With DD-RSH-CAM, we obtain for Rh replacing Si in ordered Ge0.25Si0.75 (P-4m2, No. 115) (an ordered alloy, on the 1c site with 4 Si neighbours at a mean 2.36 Å) (remark: less sure for a partly filled d or f shell; a charge may not be stable; this method missed its lab check) a transition level above valence band (+1/0) of 0.43 eV, a transition level below conduction band (+1/0) of 0.46 eV, a transition level above valence band (0/-1) of 0.64 eV and a transition level below conduction band (0/-1) of 0.25 eV. With DFT (r2SCAN), we obtain for Ag replacing Hf in m-HfO2 (net spin 0 μB at charge -1 and 1 μB at charge -2) (remark: this method missed its lab check) a transition level above valence band (-1/-2) of 1.57 eV and a transition level below conduction band (-1/-2) of 3.01 eV. Calculations on B on N's site in GaAl7N8 (Cm) (an ordered alloy, on the 4b site with 3 Al + 1 Ga neighbours at a mean 1.90 Å) with DD-RSH-CAM yield a transition level above valence band (+4/+3) of 2.00 eV, a transition level below conduction band (+4/+3) of 3.99 eV, a transition level above valence band (+1/0) of 2.34 eV, a transition level below conduction band (+1/0) of 3.64 eV, a transition level above valence band (0/-1) of 3.31 eV and a transition level below conduction band (0/-1) of 2.68 eV. Calculations on Ru replacing Al in α-Al2O3 (net spin 3 μB at charge +2 and 2 μB at charge +1) with DFT (r2SCAN) (remark: this method missed its lab check) yield a transition level above valence band (+2/+1) of 0.99 eV and a transition level below conduction band (+2/+1) of 6.17 eV.